DFT results

According to r²SCAN, stannite Cu<sub>2</sub>CdGeSe<sub>4</sub> [I-42m, No. 121] has a computed VBM–CBM gap of 0.15 eV. Experimentally, it has a band gap of 1.29 eV (α, stannite type).
At the TASK level, ZrS<sub>2</sub> [P-3m1, No. 164] (-1.5% biaxial strain in the (0001) plane) shows a computed VBM–CBM gap of 1.26 eV. As measured, unstrained ZrS2 (P-3m1) has a band gap of 1.82 eV.
At the GGA-PBEsol level, TiF [P63/mmc] (at 10 GPa) shows a computed VBM–CBM gap of 0.00 eV.
At the r²SCAN level, NbMoRuCo [Pmmm, No. 47] (+1% biaxial strain in the (100) plane) shows a computed VBM–CBM gap of 0.00 eV.
According to r2SCANh, K2WO4 [C2/m] (at 6 GPa) has a computed VBM–CBM gap of 6.35 eV.
According to GGA-PBE, Ag<sub>9</sub>InSn<sub>2</sub> [P-6m2, No. 187] has a computed VBM–CBM gap of 0.00 eV.
According to HSE06@PBE, Ge<sub>3</sub>ZrO<sub>8</sub> [Amm2, No. 38] has a computed VBM–CBM gap of 3.49 eV.
At the PBE+D3(BJ) level, MgS [P6<sub>3</sub>mc, No. 186] (+2% biaxial strain in the (0001) plane, other dimensions held) shows a computed VBM–CBM gap of 3.29 eV.
At the r2SCAN+rVV10 level, YSeH [P-6m2, No. 187] (+2.4% uniaxial strain along [11-20]) shows a computed VBM–CBM gap of 1.91 eV.
At the HSE06@PBE level, Mg<sub>2</sub>Cd<sub>2</sub>CaZnO<sub>6</sub> [Cm, No. 8] shows a computed VBM–CBM gap of 2.75 eV.
At the r2SCAN+rVV10 level, FePdSi<sub>4</sub> [R-3m, No. 166] (-0.75% biaxial strain in the (0001) plane) shows a computed VBM–CBM gap of 0.00 eV.
According to GGA-PBEsol, ordered Sn<sub>0.75</sub>Ge<sub>0.25</sub>O [Cm, No. 8] has a computed VBM–CBM gap of 1.26 eV.
At the HSE06@PBE level, ordered Ga<sub>0.4</sub>Al<sub>0.6</sub>P [C2, No. 5] shows a computed VBM–CBM gap of 2.29 eV.
According to rev-vdW-DF2, Co<sub>3</sub>Pd<sub>2</sub>Ge<sub>2</sub>Si<sub>3</sub> [Cmmm, No. 65] (at 4 GPa) has a computed VBM–CBM gap of 0.00 eV.
At the HSE06@PBE level, CaZn<sub>2</sub>P<sub>2</sub> [P-3m1, No. 164] (-1.5% biaxial strain in the (11-20) plane) shows a computed VBM–CBM gap of 1.30 eV.
According to LDA, ZrMoN<sub>2</sub> [R-3m, No. 166] (on the lattice of ZrTiN2) has a computed VBM–CBM gap of 0.00 eV.